According to r2SCAN, CaCd₂(101̄0) (space group P6₃/mmc, #194) (5.1 Å thin film) has a surface energy of 0.73 J/m2.

According to EAM (force field), the (010) surface of TiTaMo4 (space group Cmmm) (19.1 Å film) has a surface energy of 2.46 J/m2.

At the HSE06 level, BaPdAg₂(112̄0) (space group R3̄m, #166) (4.6 Å thin film) (remark: doubtful: it includes the strain energy of another functional's geometry) shows a surface energy of 0.60 J/m2.

At the PBEsol level, LaRuGe(100) (space group P4/nmm, #129) (8.6 Å thin film) shows a surface energy of 1.28 J/m2.

At the PET-OMat-S (machine-learned potential) level, MgY₂Te₄(010) (space group C2/m, #12) (8.5 Å thin film) shows a surface energy of 0.39 J/m2.

According to LDA, the (11-20) surface of SrAgCu (space group P-6m2) (6.7 Å film) (remark: doubtful: it includes the strain energy of another functional's geometry) has a surface energy of 1.08 J/m2.

According to r2SCAN, LaYBC₂(100) (space group I4mm, #107) (11.2 Å thin film) (remark: doubtful: the cells may differ in a second way, such as a distortion that only some of them made, so their differences needn't come from the stated change) has a surface energy of 1.42 J/m2.

According to BEEF-vdW, Hf₂V₃Fe(101̄0) (space group P6₃/mmc, #194) (13.3 Å thin film) (remark: doubtful: it includes the strain energy of another functional's geometry) has a surface energy of 2.51 J/m2.

According to Stillinger-Weber (force field), the (010) surface of HgZn2Te3 (space group Cc) (6.6 Å film) has a surface energy of 0.57 J/m2.

At the LDA level, MgYRh₄Sb₂(112̄0) (space group R3̄m, #166) (11.1 Å thin film) (remark: doubtful: it includes the strain energy of another functional's geometry) shows a surface energy of 1.41 J/m2.

At the PBEsol level, the (110) surface of Ni5CuAl4 (space group P4/mmm) (6.1 Å film) shows a surface energy of 1.82 J/m2.

At the SevenNet-l3i5 (machine-learned potential) level, SrMn₂C₂(100) (space group I4/mmm, #139) (7.1 Å thin film) shows a surface energy of 1.52 J/m2.